{"compound": "non-crystalline SiBCN with 8 atom % H (represented by Si28B24N54C8H10)", "system": "reaction B-C + NH3 → B-NH2 + H-C of one molecule with one B-C bond, 3-bond average, typical sites", "method": "PBE0-D3(BJ) on r²SCAN+rVV10 geometries", "remark": "barely checked against measurements; the glass is a bond-switching model; this glass's gap and easiest reactions may be those of defects; probably about 0.2 eV too low, to judge by coupled cluster on molecules", "relative TS energy ΔE_TS (w.r.t. the gas-phase reactant and guest-free glass) [eV]": 1.75}
{"compound": "α-quartz SiO2(0001) with 9.7 geminal silanols per nm², after replacing 0.7 OH per nm² by Cl", "system": "reaction OH(surface) + 1/2 Cl2(g) → Cl(surface) + 1/2 O2(g) + 1/2 H2(g), periodic surface cell, 1.44 nm² in area", "method": "rev-vdW-DF2//r²SCAN+rVV10", "remark": "not checked against measurements", "mean differential reaction energy over the range from zero to this coverage [eV]": 2.04}
{"compound": "amorphous Ga-Zn mixed oxide with a molar Ga-to-Zn ratio of 1:5", "system": "O atom (bonded to 4 Zn; 3.94 Å from the defect) at interstitial H (charge -1; as H on metal; nearest metals Zn at 1.6 Å, Zn at 1.7 Å, Zn at 3.2 Å, Zn at 3.2 Å and Zn at 3.2 Å)", "method": "LAK on r²SCAN geometries", "remark": "such values missed their lab check; a learned potential made the glass; usually not the lowest form at this charge", "¹⁷O C_Q [MHz]": 2.54}
{"compound": "adlayer of IrCp on Ir(111)", "system": "slab area 1.61 × 10⁻¹⁴ cm² per cell", "method": "rev-vdW-DF2", "remark": "not checked against measurements", "adsorbate formation energy averaged over the layer, 0.6 nm⁻², with chemical potentials set by Ir(s), CH4(g) and H2(g) [eV]": 4.85, "adsorbate formation energy averaged over the layer, 1.2 nm⁻², with chemical potentials set by Ir(s), CH4(g) and H2(g) [eV]": 4.95, "adsorbate formation energy averaged over the layer, 1.9 nm⁻², with chemical potentials set by Ir(s), CH4(g) and H2(g) [eV]": 5.03, "adsorbate formation energy averaged over the layer, 2.5 nm⁻², with chemical potentials set by Ir(s), CH4(g) and H2(g) [eV]": 5.10, "adsorbate formation energy averaged over the layer, 3.1 nm⁻², with chemical potentials set by Ir(s), CH4(g) and H2(g) [eV]": 5.14, "adsorbate formation energy averaged over the layer, 3.7 nm⁻², with chemical potentials set by Ir(s), CH4(g) and H2(g) [eV]": 5.28}
{"compound": "fluorinated (-111) surface of monoclinic HfO2 with 18.3 F atoms per nm²", "system": "top Hf atom (originally bonded to already come out onto the surface, 6.3 Å from its site, and has 6 F) carrying 1 CO, on a reconstructed surface, cell area 1.31 nm²", "method": "r²SCAN+rVV10", "remark": "a state may be metastable; the surface has many rebuilt forms, and lower ones may exist; the surface is metastable, as it has a lower form", "Bader partial charge on the hafnium atom [e]": 2.84, "Q_Bader(ligands, total) [e]": 0.08, "Δz(Hf), outward positive [Å]": -0.65, "shortest Hf-surface bond distance, d_min [Å]": 2.06, "CN of Hf to the surface (remaining bonds, excluding ligands)": 4}
{"compound": "wurtzite Al0.67Sc0.33N with Ge on 6.25% of the cation sites and compensating vacancies on 2.08% of the cation sites", "system": "stress-free, one quasi-random Al28Sc16Ge3N48 cell, lowest unconstrained path found for polarization reversal in 48 formula units", "method": "r²SCAN+rVV10", "remark": "not checked against measurements", "ferroelectric switching barrier [meV per formula unit]": 64.6}
{"compound": "hydroxylated (-111) face of monoclinic-phase HfO2 bearing 2.3 terminal and 2.3 bridging OH groups per square nanometer", "system": "C atom (in C6H16HfN2; bonded to 3 H and N; C-N 1.47 Å) of the adsorbed product of the step O-H* + O-Hf(NEtMe)3* → (O)2Hf(NEtMe)2* + HNEtMe (earlier: Hf(NEtMe)4 binds at O-H and loses NEtMe as HNEtMe), adsorbed at a surface density of 0.76 × 10¹⁴ per cm²", "method": "r²SCAN ΔSCF on r²SCAN+rVV10 geometries", "remark": "not checked against measurements; the product may have lower forms", "E_B(C 1s) − E_B(C 1s of C bonded to 3 H and one N in gaseous TEMAH) [eV]": -0.95, "C 1s BE shift due to initial-state effects, relative to C coordinated by 3 H and N in gas-phase TEMAH [eV]": 0.00, "contribution of final-state effects to the C 1s XPS shift relative to carbon bonded to 3 H and N in gaseous tetrakis(ethylmethylamido)hafnium [eV]": -0.95}
{"compound": "β-Si3N4", "space_group": "P63/m", "system": "As on Si's site, net spin 1 μB at charge -4 and 0 μB at charge -5", "method": "r²SCAN", "remark": "it has rearranged away from the named sites; one charge is never the lowest (negative U); an unsure charge correction", "total mass-weighted distortion ΔQ (-4/-5) [amu^½ Å]": 2.46, "maximum ionic displacement between the -4 and -5 charge states [Å]": 0.21}